In$_4$Sb$_3$As (No. 221); PET-OMAD-S (machine-learned potential) (remark: doubtful: the cell and its end members may not have kept one structure); mixing energy relative to InAs and InSb in the Fm$\bar{3}$m structure: 25.77 meV/atom
In$_2$SbAs (No. 123); RPA@r2SCAN (remark: doubtful: it includes the strain energy of another functional's geometry); mixing energy relative to InAs and InSb in the Fm$\bar{3}$m structure: 41.26 meV/atom